DFT results

UO2(SeO4) (space group P21/c); DFT-r2SCAN; electric field gradient V_zz at U 83.4 ×10²¹ V/m²; electric field gradient asymmetry η at the uranium nucleus 0.18; electric field gradient V_zz at Se -1.44 ×10²¹ V/m²; electric field gradient asymmetry η at the selenium nucleus 0.78
C₄H₁₂N₂O₈P₂Zn₂ (space group P1̄, triclinic); r2SCAN+rVV10; mean Bader effective charge Q_B of N -1.14 e; mean Bader effective charge Q_B of H 0.23 e; mean Bader effective charge Q_B of Zn 1.39 e; mean Bader effective charge Q_B of C 0.28 e; mean Bader effective charge Q_B of P 3.87 e; mean Bader effective charge Q_B of O -1.52 e
C₁₀H₁₀Cl₂N₂ (space group P1̄, triclinic); r2SCAN+rVV10; average volume of carbon atoms by Bader partitioning 9.2 Å^3; average volume of hydrogen atoms by Bader partitioning 6.8 Å^3; average volume of nitrogen atoms by Bader partitioning 13.9 Å^3; average volume of chlorine atoms by Bader partitioning 29.7 Å^3
La₂PdPtP₂ (space group P6̄m2, hexagonal); DFT-r2SCAN; total DOS at the Fermi energy calculated with SOC 0.24 per eV per atom